1. In-Ga-O in the amorphous phase (In:Ga at. ratio 1:1), Ga atom (bonded to 5 O at 1.85 to 2.11 Å), defect-free, quenched sample 2: r2SCAN (remark: such values missed their lab check; a learned potential made the glass) ⁷¹Ga C_Q 15.2 MHz, asymmetry parameter of the nuclear quadrupole interaction 0.60